First-principles data

Crystal, System, Method, Remark, Result
*CH3N(CH)CH2 → *CH3NCH2 + *CH on the Al-terminated (10-11) facet of Ni2Al3, -, harmonic transition-state theory on r²SCAN+rVV10//rev-vdW-DF2, the same calculation in rev-vdW-DF2 missed its lab check on barriers, "log10 of the forward rate constant in s⁻¹ at 200 °C 2.1; log10 of the forward rate constant in s⁻¹ at 300 °C 4.2; log10 of the forward rate constant in s⁻¹ at 400 °C 5.6; log₁₀(k_−1/s⁻¹), reverse step, per site with θ = 1 for each reacting adsorbate, T = 300 °C -10.6"
step HCHO* → HCO* + H* on hfac-precovered Ir(111) (1.9 hfac/nm²), "1.61 nm² cell, hfac: hexafluoroacetylacetonate", harmonic transition-state theory on RPBE//rev-vdW-DF2, the saddle is mainly another motion than the bond's breaking, "log10 of the forward rate constant in s⁻¹ at 200 °C 7.4; log10 of the forward rate constant in s⁻¹ at 300 °C 8.4; log10 of the forward rate constant in s⁻¹ at 400 °C 9.1; log₁₀(k_−1/s⁻¹), reverse step, per site with θ = 1 for each reacting adsorbate, T = 300 °C 1.6"
AlH2F* → AlHF* + H* step on Al-terminated D0₂₃-ZrAl3(110), -, harmonic transition-state theory on r²SCAN+rVV10//rev-vdW-DF2, the same calculation in rev-vdW-DF2 missed its lab check on barriers, "log10 of the forward rate constant in s⁻¹ at 200 °C 10.3; log10 of the forward rate constant in s⁻¹ at 300 °C 10.9; log10 of the forward rate constant in s⁻¹ at 400 °C 11.3; log₁₀(k_−1/s⁻¹), reverse step, per site with θ = 1 for each reacting adsorbate, T = 300 °C 11.8; reactive sticking coefficient at 300 °C (log10) 0.0"
CH3CH2I(a) → CH3CHI(a) + H(a) on the Ru(0001) surface with a preadsorbed fluorine density of 11.8 atoms/nm², in-plane cell area 1.02 nm², harmonic transition-state theory on r²SCAN+rVV10//rev-vdW-DF2, "the same calculation in rev-vdW-DF2 missed its lab check on clean surfaces' barriers; the barrier may be far too high, as the path may not begin at the reactant's lowest pose", "log10 of the forward rate constant in s⁻¹ at 200 °C -3.8; log10 of the forward rate constant in s⁻¹ at 300 °C -1.1; log10 of the forward rate constant in s⁻¹ at 400 °C 0.9; log₁₀(k_−1/s⁻¹), reverse step, per site with θ = 1 for each reacting adsorbate, T = 300 °C 12.3; base-10 logarithm of the reaction probability per incident gas molecule at 300 °C, if not blocked by the layer -5.9"
the reaction CH3CH(CH3)OH* → CH3CH(CH3)O* + H* on Mo(110) precovered with 1.7 C6H6 per nm², 1.75 nm² cell, harmonic transition-state theory on rev-vdW-DF2, "this method missed its lab check on clean surfaces' barriers; may be too fast, as any rise to the separated fragments isn't counted", log10 of the forward rate constant in s⁻¹ at 200 °C 12.7; log10 of the forward rate constant in s⁻¹ at 300 °C 12.8; log10 of the forward rate constant in s⁻¹ at 400 °C 12.8
bond-breaking step that turns adsorbed SiCl2F2 into adsorbed SiClF2 plus chlorine adatom on Si/Ti-terminated Ti5Si3(0001), -, harmonic transition-state theory on optB88-vdW//rev-vdW-DF2, "the same calculation in rev-vdW-DF2 missed its lab check on barriers; the program warned about an electronic state; the barrier may be too low, as DFT didn't follow the whole path; it probably has a faster way to split", "log10 of the forward rate constant in s⁻¹ at 200 °C 10.3; log10 of the forward rate constant in s⁻¹ at 300 °C 10.8; log10 of the forward rate constant in s⁻¹ at 400 °C 11.1; log₁₀(k_−1/s⁻¹), reverse step, per site with θ = 1 for each reacting adsorbate, T = 300 °C -4.8; reactive sticking coefficient at 300 °C (log10) 0.0"
surface reaction MoI4(ads) + SiCl3(ads) → MoI3(ads) + SiCl3I(ads) on Si-terminated Mo5Si3(110), -, harmonic transition-state theory on optB88-vdW//rev-vdW-DF2, "the same calculation in rev-vdW-DF2 missed its lab check on barriers; only an estimate, as no saddle converged", "log10 of the forward rate constant in site⁻¹ s⁻¹ at 200 °C and unit coverages -12.4; log10 of the forward rate constant in site⁻¹ s⁻¹ at 300 °C and unit coverages -7.7; log10 of the forward rate constant in site⁻¹ s⁻¹ at 400 °C and unit coverages -4.4; log₁₀(k_−1/s⁻¹), reverse step, per site with θ = 1 for each reacting adsorbate, T = 300 °C -11.0"
the reaction Al(CH3)Cl* → AlCl* + CH3* on Rh(100), -, harmonic transition-state theory on r²SCAN+rVV10//rev-vdW-DF2, the same calculation in rev-vdW-DF2 missed its lab check on barriers; the saddle is mainly another motion than the bond's breaking, "log10 of the forward rate constant in s⁻¹ at 200 °C 9.9; log10 of the forward rate constant in s⁻¹ at 300 °C 10.2; log10 of the forward rate constant in s⁻¹ at 400 °C 10.4; log₁₀(k_−1/s⁻¹), reverse step, per site with θ = 1 for each reacting adsorbate, T = 300 °C 6.0"
elementary step COH* → OH* + C* on NiAl(100) with Al termination, -, harmonic transition-state theory on optB88-vdW//rev-vdW-DF2, the same calculation in rev-vdW-DF2 missed its lab check on barriers; the saddle has no imaginary mode on a rigid slab, "log10 of the forward rate constant in s⁻¹ at 200 °C 8.4; log10 of the forward rate constant in s⁻¹ at 300 °C 9.0; log10 of the forward rate constant in s⁻¹ at 400 °C 9.5; log₁₀(k_−1/s⁻¹), reverse step, per site with θ = 1 for each reacting adsorbate, T = 300 °C -13.4"
the reaction HfCp(NH)* + H* → Hf(NH)* + CpH* on Hf/N-terminated HfN(100), -, harmonic transition-state theory on optB88-vdW//rev-vdW-DF2, "the same calculation in rev-vdW-DF2 missed its lab check on barriers; the saddle is only one stage's, and another may be higher; DFT didn't follow the whole path", "log10 of the forward rate constant in site⁻¹ s⁻¹ at 200 °C and unit coverages -8.4; log10 of the forward rate constant in site⁻¹ s⁻¹ at 300 °C and unit coverages -4.9; log10 of the forward rate constant in site⁻¹ s⁻¹ at 400 °C and unit coverages -2.4; log₁₀(k_−1/s⁻¹), reverse step, per site with θ = 1 for each reacting adsorbate, T = 300 °C 10.1"
elementary step AlI2(ads) + CuI(ads) → AlI3(ads) + Cu(ads) on θ-CuAl2(101) (Al/Cu termination), -, harmonic transition-state theory on optB88-vdW//rev-vdW-DF2, "the same calculation in rev-vdW-DF2 missed its lab check on barriers; a lower path, on which other bonds change too, may exist; only an estimate, as no saddle converged", "log10 of the forward rate constant in site⁻¹ s⁻¹ at 200 °C and unit coverages 8.4; log10 of the forward rate constant in site⁻¹ s⁻¹ at 300 °C and unit coverages 9.1; log10 of the forward rate constant in site⁻¹ s⁻¹ at 400 °C and unit coverages 9.6; log₁₀(k_−1/s⁻¹), reverse step, per site with θ = 1 for each reacting adsorbate, T = 300 °C 8.9"
the reaction Si2Cl6* → 2 SiCl3* on Si-terminated NiSi2(111) precovered with 5.2 CO per nm², 1.15 nm² cell, harmonic transition-state theory on RPBE//rev-vdW-DF2, "only an estimate, as no saddle converged; may be too fast, as any rise to the separated fragments isn't counted; the reactant is unbound in this method, so this means little", log10 of the forward rate constant in s⁻¹ at 200 °C -7.1; log10 of the forward rate constant in s⁻¹ at 300 °C -3.7; log10 of the forward rate constant in s⁻¹ at 400 °C -1.4
reaction Co(iPr-amd)* → Co(CH3CH(CH3)NC(CH2)NCH(CH3)CH3)* + H* on Co/Si-terminated CoSi2(110), "iPr-amd: N,N'-diisopropylacetamidinate", harmonic transition-state theory on RPBE//rev-vdW-DF2, a much lower path may exist, "log10 of the forward rate constant in s⁻¹ at 200 °C -7.4; log10 of the forward rate constant in s⁻¹ at 300 °C -4.0; log10 of the forward rate constant in s⁻¹ at 400 °C -1.6; log₁₀(k_−1/s⁻¹), reverse step, per site with θ = 1 for each reacting adsorbate, T = 300 °C 3.6"
reaction H2* + Cl* → HCl* + H* on Si-terminated MnP-type RhSi(011) (axes b < a < c) precovered with 8.8 Cl per nm², in-plane cell area 1.58 nm², harmonic transition-state theory on optB88-vdW//rev-vdW-DF2, the same calculation in rev-vdW-DF2 missed its lab check on clean surfaces' barriers, "log10 of the forward rate constant in site⁻¹ s⁻¹ at 200 °C and unit coverages 6.3; log10 of the forward rate constant in site⁻¹ s⁻¹ at 300 °C and unit coverages 7.5; log10 of the forward rate constant in site⁻¹ s⁻¹ at 400 °C and unit coverages 8.3; log₁₀(k_−1/s⁻¹), reverse step, per site with θ = 1 for each reacting adsorbate, T = 300 °C 7.6"
reaction AlI3* → AlI2* + I* on Al-terminated γ-TiAl(110) precovered with 8.8 CH3 per nm², in-plane cell area 1.37 nm², harmonic transition-state theory on RPBE//rev-vdW-DF2, "the surface itself rearranges; an adsorbed state may be short-lived; it may split as it lands; the layer has a lower arrangement that the search missed; the barrier may be too high, as the path starts above the reactants' lowest state; the saddle has no imaginary mode on a rigid slab; the search may have missed a lower arrangement of the layer; may include a further rebuilding of the surface; the layer is metastable; may be too fast, as any rise to the separated fragments isn't counted; the reactant is unbound in this method, so this means little", log10 of the forward rate constant in s⁻¹ at 200 °C -0.6; log10 of the forward rate constant in s⁻¹ at 300 °C 1.6; log10 of the forward rate constant in s⁻¹ at 400 °C 3.1
the reaction C2H2* → 2 CH* on Al/Co-terminated CoAl(110) precovered with 4.4 AlCl per nm², 0.91 nm² cell, harmonic transition-state theory on optB88-vdW//rev-vdW-DF2, "the same calculation in rev-vdW-DF2 missed its lab check on clean surfaces' barriers; the barrier may be too high, as the path starts above the reactants' lowest state", "log10 of the forward rate constant in s⁻¹ at 200 °C -5.0; log10 of the forward rate constant in s⁻¹ at 300 °C -1.9; log10 of the forward rate constant in s⁻¹ at 400 °C 0.4; log₁₀(k_−1/s⁻¹), reverse step, per site with θ = 1 for each reacting adsorbate, T = 300 °C 1.2"
surface reaction W(CH3)6* → W(CH2)(CH3)5* + H* on silicon-terminated tetragonal WSi2(112) precovered with 4.8 CH3/nm², in-plane cell area 1.24 nm², harmonic transition-state theory on rev-vdW-DF2, "this method missed its lab check on clean surfaces' barriers; a lower path, on which other bonds change too, may exist; may be too fast, as any rise to the separated fragments isn't counted", "log10 of the forward rate constant in s⁻¹ at 200 °C -10.0; log10 of the forward rate constant in s⁻¹ at 300 °C -6.0; log10 of the forward rate constant in s⁻¹ at 400 °C -3.1; base-10 logarithm of the reaction probability per incident gas molecule at 300 °C, if not blocked by the layer -20.0"
the reaction Mo(cyclo[CCHCHCHCH])(Cp)* → Mo(Cp)* + cyclo[CCHCHCHCH]* on Mo/N-terminated β-Mo2N(001), -, harmonic transition-state theory on RPBE//rev-vdW-DF2, "an adsorbate's ring lies on the surface, and has nearly left its metal; the saddle has no imaginary mode on a rigid slab; the barrier may be too low, as DFT didn't follow the whole path; the barrier may be far too high, as the path may not begin at the reactant's lowest pose", log10 of the forward rate constant in s⁻¹ at 200 °C 1.5; log10 of the forward rate constant in s⁻¹ at 300 °C 3.7; log10 of the forward rate constant in s⁻¹ at 400 °C 5.2
the reaction CH2CCHC(CH2)OH* → CH2CCHC(CH2)O* + H* on Ni/Si-terminated NiSi(010) (axes b < a < c), -, harmonic transition-state theory on optB88-vdW//rev-vdW-DF2, the same calculation in rev-vdW-DF2 missed its lab check on barriers, "log10 of the forward rate constant in s⁻¹ at 200 °C 7.1; log10 of the forward rate constant in s⁻¹ at 300 °C 8.0; log10 of the forward rate constant in s⁻¹ at 400 °C 8.7; log₁₀(k_−1/s⁻¹), reverse step, per site with θ = 1 for each reacting adsorbate, T = 300 °C 0.8; reactive sticking coefficient at 300 °C (log10) 0.0"
the reaction Si2H6* + I* → SiH3SiH2* + HI* on Si-terminated NbSi2(10-12) precovered with 5.2 I per nm², 1.53 nm² cell, harmonic transition-state theory on RPBE//rev-vdW-DF2, "the surface itself rearranges; an adsorbed state may be short-lived; the barrier may be too high, as the path starts above the reactants' lowest state; the layer rearranges into a higher form than its reference, and a lower one may exist", log10 of the forward rate constant in site⁻¹ s⁻¹ at 200 °C and unit coverages -24.6; log10 of the forward rate constant in site⁻¹ s⁻¹ at 300 °C and unit coverages -18.2; log10 of the forward rate constant in site⁻¹ s⁻¹ at 400 °C and unit coverages -13.7
splitting of Al(C2H5)3Cl* into Al(C2H5)2Cl* + C2H5* on the mixed aluminum/ruthenium-terminated RuAl(110) surface, -, harmonic transition-state theory on rev-vdW-DF2, this method missed its lab check on barriers; a bond is so stretched that an adsorbate may be little more than its pieces, log10 of the forward rate constant in s⁻¹ at 200 °C 8.0; log10 of the forward rate constant in s⁻¹ at 300 °C 8.8; log10 of the forward rate constant in s⁻¹ at 400 °C 9.4
the reaction ZrBr* → Zr* + Br* on Si-terminated ZrSi2(021) (axes c < a < b), -, harmonic transition-state theory on RPBE//rev-vdW-DF2, -, "log10 of the forward rate constant in s⁻¹ at 200 °C -2.8; log10 of the forward rate constant in s⁻¹ at 300 °C -0.1; log10 of the forward rate constant in s⁻¹ at 400 °C 1.7; log₁₀(k_−1/s⁻¹), reverse step, per site with θ = 1 for each reacting adsorbate, T = 300 °C 7.3"
reaction Sc(MeCp)3* → Sc(MeCp)2* + (MeCp)* on Al/Sc-terminated Al3Sc(111) precovered with 3.4 C2H5 per nm², in-plane cell area 2.03 nm², harmonic transition-state theory on optB88-vdW//rev-vdW-DF2, "the same calculation in rev-vdW-DF2 missed its lab check on clean surfaces' barriers; the surface itself rearranges; the layer rearranges into a higher form than its reference, and a lower one may exist; the barrier may be too high, as the path starts above the reactants' lowest state; only an estimate, as no saddle converged; may be too fast, as any rise to the separated fragments isn't counted", log10 of the forward rate constant in s⁻¹ at 200 °C -2.3; log10 of the forward rate constant in s⁻¹ at 300 °C 0.3; log10 of the forward rate constant in s⁻¹ at 400 °C 2.1
reaction (Cp)* → cyclo[CCHCHCHCH]* + H* on Co/Si-terminated CoSi(100) precovered with 15.4 Si per nm², in-plane cell area 1.17 nm², harmonic transition-state theory on rev-vdW-DF2, "this method missed its lab check on clean surfaces' barriers; the surface itself rearranges; the layer rearranges into a higher form than its reference, and a lower one may exist", "log10 of the forward rate constant in s⁻¹ at 200 °C -2.8; log10 of the forward rate constant in s⁻¹ at 300 °C 0.1; log10 of the forward rate constant in s⁻¹ at 400 °C 2.2; log₁₀(k_−1/s⁻¹), reverse step, per site with θ = 1 for each reacting adsorbate, T = 300 °C 0.7"
surface reaction SiBrCl2_ads → SiBrCl_ads + Cl_ads on tetragonal MoSi2(110) terminated by both Mo and Si atoms, -, harmonic transition-state theory on rev-vdW-DF2, this method missed its lab check on barriers, "log10 of the forward rate constant in s⁻¹ at 200 °C 11.4; log10 of the forward rate constant in s⁻¹ at 300 °C 11.6; log10 of the forward rate constant in s⁻¹ at 400 °C 11.8; log₁₀(k_−1/s⁻¹), reverse step, per site with θ = 1 for each reacting adsorbate, T = 300 °C 10.5"
"SiHCl3* ⟶ SiHCl2* + Cl* on a 15.8 nm⁻² Si-precovered, Si-terminated PtSi(011) surface (b < a < c)", in-plane cell area 1.58 nm², harmonic transition-state theory on rev-vdW-DF2, this method missed its lab check on clean surfaces' barriers; the search may have missed a lower arrangement of the layer; the saddle is mainly another motion than the bond's breaking, log10 of the forward rate constant in s⁻¹ at 200 °C 7.2; log10 of the forward rate constant in s⁻¹ at 300 °C 8.1; log10 of the forward rate constant in s⁻¹ at 400 °C 8.7; reactive sticking coefficient at 300 °C (log10) -4.3
reaction Ta(NH2)(Cp)* → Ta(NH2)* + (Cp)* on N-terminated ε-TaN(10-11), -, harmonic transition-state theory on RPBE//rev-vdW-DF2, the saddle has no imaginary mode on a rigid slab; the surface itself rearranges, "log10 of the forward rate constant in s⁻¹ at 200 °C -10.9; log10 of the forward rate constant in s⁻¹ at 300 °C -6.7; log10 of the forward rate constant in s⁻¹ at 400 °C -3.7; log₁₀(k_−1/s⁻¹), reverse step, per site with θ = 1 for each reacting adsorbate, T = 300 °C 3.5"
reaction Ti(N(CH3)2)3(Cp)* → Ti(CH3NCH2)(N(CH3)2)2(Cp)* + H* on Si-terminated C54-TiSi2(111) precovered with 13.2 H per nm², in-plane cell area 1.82 nm², harmonic transition-state theory on rev-vdW-DF2, "this method missed its lab check on clean surfaces' barriers; the surface itself rearranges; the layer rearranges into a lower form than its reference; the layer has a lower arrangement that the search missed; counts from the reactant's rearranged layer; the top may be too high, as its layer is in a higher form than the reactant's; the search may have missed a lower arrangement of the layer; may include a further rebuilding of the surface; no saddle, and the path may rise further; may be too fast, as any rise to the separated fragments isn't counted", log10 of the forward rate constant in s⁻¹ at 200 °C 0.6; log10 of the forward rate constant in s⁻¹ at 300 °C 2.5; log10 of the forward rate constant in s⁻¹ at 400 °C 3.8
the reaction TaBr* → Ta* + Br* on Al-terminated Al3Ta(110) precovered with 9.3 C per nm², 1.4 nm² cell, harmonic transition-state theory on r²SCAN+rVV10//rev-vdW-DF2, the same calculation in rev-vdW-DF2 missed its lab check on clean surfaces' barriers; the surface itself rearranges; an adsorbed state may be short-lived; the layer has a lower arrangement that the search missed; the search may have missed a lower arrangement of the layer; may include a further rebuilding of the surface, log10 of the forward rate constant in s⁻¹ at 200 °C -3.9; log10 of the forward rate constant in s⁻¹ at 300 °C -1.1; log10 of the forward rate constant in s⁻¹ at 400 °C 0.9